Simulation summary

## β-Si3N4(0001) termination carrying 6.0 NH2 + 6.0 NH per nm², adsorbed product of the step N-Ti(NMe2)3* + NH3 → N-Ti(NH2)(NMe2)2* + HNMe2 (earlier: Ti(NMe2)4 binds at N-H and loses NMe2 as HNMe2), coverage 0.67 per nm²
r2SCAN on r2SCAN+rVV10 geometries results
remark: the product may have lower forms
shift of the vacuum level by the adsorbate (relative to the adsorbate-free surface): 0.05 eV

## amorphous InGaZnO4 surface at a coverage of 6.9 OH per nm², intact adsorbed MoO2Cl2, coverage 0.86 per nm²
r2SCAN on r2SCAN+rVV10 geometries results
remark: one small patch, and a learned potential made the glass; the surface is metastable, as it has a lower form; partly dissociated, with a bond stretched by over 18%; at best metastable, as a reacted form is lower; a bond of the surface opens
shift of the vacuum level by the adsorbate (relative to the adsorbate-free surface): 0.31 eV

## (0001) face of wurtzite-structure ZnO after hydroxylation, carrying 5.6 OH bridges per nm², adsorbed product of the step O-H* + SiMe3(NMe2) → O-SiMe3* + HNMe2, coverage 0.92 per nm²
r2SCAN on r2SCAN+rVV10 geometries results
remark: the slab has an unscreened polarization field; the product may have lower forms
shift of the vacuum level by the adsorbate (relative to the adsorbate-free surface): 0.37 eV

## bare monoclinic HfO2(001), intact adsorbed pyridine, coverage 0.95 per nm²
r2SCAN on r2SCAN+rVV10 geometries results
remark: the surface is metastable, as it has a lower form; a bond of the surface opens
shift of the vacuum level by the adsorbate (relative to the adsorbate-free surface): -1.10 eV

## clean monoclinic ZrO2(-111) surface, intact adsorbed acetylacetone (enol), coverage 0.75 per nm²
r2SCAN on r2SCAN+rVV10 geometries results
remark: at best metastable, as a reacted form is lower
shift of the vacuum level by the adsorbate (relative to the adsorbate-free surface): -0.21 eV

## clean α-Al2O3(0001) surface, intact adsorbed SF6, coverage 0.73 per nm²
r2SCAN on r2SCAN+rVV10 geometries results
shift of the vacuum level by the adsorbate (relative to the adsorbate-free surface): -0.45 eV

## Si(110) with a full monolayer of H, one bound to each top Si atom, adsorbed product of the step Si-H* + HfCl4 → Si-HfCl3* + HCl, coverage 0.80 per nm²
r2SCAN on r2SCAN+rVV10 geometries results
remark: the product may have lower forms
shift of the vacuum level by the adsorbate (relative to the adsorbate-free surface): 0.18 eV

## amorphous SiO2 surface at a coverage of 4.1 OH per nm², adsorbed product of the step O-H* + O-TaCl4* → (O)2TaCl3* + HCl (earlier: TaCl5 binds at O-H and loses Cl as HCl), coverage 0.69 per nm²
r2SCAN on r2SCAN+rVV10 geometries results
remark: one small patch, and a learned potential made the glass; the surface is metastable, as it has a lower form; the product may have lower forms
shift of the vacuum level by the adsorbate (relative to the adsorbate-free surface): 0.08 eV

## bare h-La2O3(0001), adsorbed product of the step SiMe3(NMe2) → SiMe3* + NMe2*, coverage 0.83 per nm²
r2SCAN on r2SCAN+rVV10 geometries results
remark: the product may have lower forms
shift of the vacuum level by the adsorbate (relative to the adsorbate-free surface): -0.24 eV

## pristine AlN (10-10) facet, intact adsorbed EtOH, coverage 1.08 per nm²
r2SCAN on r2SCAN+rVV10 geometries results
remark: at best metastable, as a reacted form is lower
shift of the vacuum level by the adsorbate (relative to the adsorbate-free surface): -1.11 eV

## H-terminated Si0.5Ge0.5(100)-(2×1) (one H per dimer atom), intact adsorbed HfBr4, coverage 0.82 per nm²
r2SCAN on r2SCAN+rVV10 geometries results
remark: one random arrangement of the alloy
shift of the vacuum level by the adsorbate (relative to the adsorbate-free surface): 0.46 eV

## OH-terminated MgO(111) with a bridging OH density of 13.1 nm⁻², reacted HCl (split into Cl (with no bond to the surface) and H (on O)), coverage 1.09 per nm²
r2SCAN on r2SCAN+rVV10 geometries results
remark: other products may be lower
shift of the vacuum level by the adsorbate (relative to the adsorbate-free surface): 2.34 eV

## hydroxylated bixbyite Y2O3(111), with 3.1 bridging OH per nm², adsorbed product of the step OH* + aniline → NHPh* + H2O, coverage 0.52 per nm²
r2SCAN on r2SCAN+rVV10 geometries results
remark: the product may have lower forms
shift of the vacuum level by the adsorbate (relative to the adsorbate-free surface): 0.31 eV

## adsorbate-free Ge(100) with buckled Ge-Ge dimers in a p(2×2) arrangement, intact adsorbed acetylacetone (enol), coverage 0.78 per nm²
r2SCAN on r2SCAN+rVV10 geometries results
shift of the vacuum level by the adsorbate (relative to the adsorbate-free surface): -0.22 eV